DFT results

Q: What does HSE06 give for hydrogen interstitial near the heterointerface of an amorphous HfO2 film on amorphous SiO2 (z = 0.1 Å into a-HfO2 (z = 0 at interface 1), nearest bonded atoms 1 O at q = +1 and 1 Si at q = -1) (remark: one site in one model; the H stays a proton, with its electrons on the stack's own atoms; this method missed its lab check)?
A: The one third of the trace of the 177Hf hyperfine tensor A, atom with the most spin, charge state 0 is 35.0 MHz.